Simulation summary

SnAt2 in R-3m by r2SCAN+rVV10+SOC (remark: doubtful: it includes the strain energy of another functional's geometry) → enthalpy of formation -0.27 eV per atom